Within HSE, interstitial iridium (Irᵢ) in 4H-CSi (lowest formation energy configuration for each q) (remark: not checked against measurements) is found to have a (+1/0) defect level above the top of the valence band of 1.81 eV, a pressure dependence of the (+1/0) level above EV, d(ET − EV)/dP of 1 meV/GPa and a d[EC − ε(+1/0)]/dP of 1 meV/GPa. the gas-phase reaction Ca(NMe2)2 → Ca(NMe2) + NMe2 was studied in r2SCAN-D4//PBE0-D3(BJ) (remark: not checked against measurements), where its BDE at 298 K equals 244.8 kJ mol⁻¹.